At the r2SCAN meta-GGA level, Li7N2Cl (R-3m, No. 166) shows a volume of 11.8 Å³/atom. According to r2SCAN meta-GGA, Sr2CaMg9 (R-3m, No. 166) has a volume of 29.0 Å³/atom. At the r2SCAN meta-GGA level, Sr2CeNpN4 (P2/m, No. 10) shows a mean Bader basin volume (Sr) of 17.5 Å³, a mean Bader basin volume (Ce) of 17.1 Å³, a mean Bader basin volume (Np) of 17.7 Å³ and a mean Bader basin volume (N) of 16.4 Å³. At the r2SCAN meta-GGA level, ZrPt6Zn (P4/mmm, No. 123) shows a states at the Fermi level per eV per atom of its element (Zr 4d) of 0.17, a states at the Fermi level per eV per atom of its element (Pt 5d) of 0.77 and a states at the Fermi level per eV per atom of its element (Zn 3d) of 0.007. According to r2SCAN meta-GGA, Pt2As (P63/mmc, No. 194) has an interband ε2 (3 eV) of 15 and an interband ε2 (5 eV) of 8.3. According to r2SCAN meta-GGA, Ca2Mg2As3 (C2/m, No. 12) has a mean Bader charge (Ca) of 1.44 e, a mean Bader charge (Mg) of 1.58 e and a mean Bader charge (As) of -2.02 e. According to r2SCAN + SOC, ordered ScHf0.5Zr2Ti0.5 (P4/mmm, No. 123) has a magnetic anisotropy constant of 0.20 MJ/m³ and a magnetic anisotropy energy of 0.23 meV per magnetic atom. According to r2SCAN+rVV10, CsRb2SrBr5 (Immm) has an electron density of states mass of 0.41 m_e, an effective density of conduction states at 300 K of 6.6e+18 per cm³, a distance to the next conduction band of 1.14 eV, a hole mass of 2.0 m_e, a hole density of states mass of 9.0 m_e and an effective density of valence states at 300 K of 6.7e+20 per cm³.